formula  symmetry  case  observed  functional  remark  result
Li2H6PtO6  P-3  -2.25% biaxial strain in the (0001) plane  -  HSE06+D3  -  calculated band gap 4.61 eV
Mn3Ge  I4/mmm  -1% biaxial strain in the (100) plane  unstrained Mn3Ge (D0_22, I4/mmm): ordered moment 3.3 μB (for Mn, 298 K, composition Mn3.4Ge, site I, alternative solution)  DFT (PBEsol)  not the ground state  density of states within about 0.2 eV of the Fermi energy 0.751 states/eV per atom; average Fermi velocity 2.656 10⁵ m/s; spin polarization near EF -9.12 %; highest spin moment of any atom 1.730 Bohr magnetons; E_strain 1.954 meV per atom; average in-plane stress (tensile positive) -2.844 GPa
Cd2MgSTe3Zn  No. 38  -  -  DFT (PBEsol)  without LO-TO splitting  ω_max(Γ) 288 cm⁻¹
NaZnAsO4  I-4  +2% uniaxial strain along [100], other dimensions held  -  DFT (r2SCAN)  -  E_strain 1.278 meV per atom; stress along the uniaxial loading direction (positive for tension) 1.425 GPa
rhombohedral germanium telluride  -  +1% strain applied along the [11-20] axis  GeTe (R3m): thermal conductivity 3 W/(m K) (1e+21 carriers per cm³, 300 K, lattice part, pristine, p-type); GeTe (rhombohedral, R3m): thermal conductivity 8 W/(m K) (300 K, total, p-type with high carrier concentration)  DFT (r2SCAN)  -  lowest optical-branch frequency at the BZ center (negative for an imaginary mode) 98.83 cm⁻¹; mean κ_lat (T = 300 K) 3.252 W/m·K; phonon thermal conductivity perpendicular to the c-axis at 300 K 3.972 W/m·K; lattice thermal conductivity κL along c at 300 K 1.813 W/m·K; isotopically pure lattice thermal conductivity κ_pure at 300 K, averaged over x, y and z 3.338 W/m·K
AgMgO6Se2  No. 12  -  -  DFT (r2SCAN)  -  mean interatomic distance between selenium and its 3 nearest neighbouring atoms 1.706 Å
Co2Cu2In2TiZr  No. 115  -  -  DFT (LDA)  doubtful: it includes the strain energy of another functional's geometry  heat of formation -0.23 eV/atom
MoS4Zr  No. 59  -  -  PBEsol+DMFT  -  largest long-lived d-shell local moment in the paramagnetic state 0.332 Bohr magnetons; maximum short-time (τ = 0) d-shell moment 1.776 Bohr magnetons; mass enhancement m*/m 1.151
t-zirconia  -  +1.5% shear, axes [100] and [001]  ZrO2 (tetragonal, P42/nmc): refractive index 2.05 (film, visible region, approximate); unstrained ZrO2 (tetragonal, P42/nmc): electronic permittivity 4.9 (orientation average)  DFT (r2SCAN)  -  lowest optical-branch frequency at the BZ center (negative for an imaginary mode) 103.2 cm⁻¹; average high-frequency dielectric constant 5.072; n∞ (orientational average) 2.252
InK2O4Y  No. 10  -  -  WC  -  calculated smallest valence-to-conduction band gap at the same k-point 2.625 eV
C4HfVW2  No. 139  -  -  DFT (PBEsol)  without LO-TO splitting  ω_max(Γ) 711 cm⁻¹
Mg3Se2Te3Zn2  No. 160  +2% equibiaxial strain in (10-10)  -  DFT (r2SCAN)  -  lowest optical-branch frequency at the BZ center (negative for an imaginary mode) 29.15 cm⁻¹
BaScMg  Imma  -  -  DFT (r2SCAN)  -  heat of formation 0.15 eV/atom
LaMgPd2Zn  No. 119  -  -  hybrid DFT (HSE06)  -  density of states within about 0.2 eV of the Fermi energy 0.395 states/eV per atom
Ca2PbSrTe4  No. 10  -  -  DFT (r2SCAN)  doubtful  hole effective mass mh* harmonically averaged over directions 1.014 m_0
Mo5TaV2  No. 139  fixed TaNb2Mo5 cell  -  r2SCAN+SOC  -  density of states within about 0.2 eV of the Fermi energy 0.564 states/eV per atom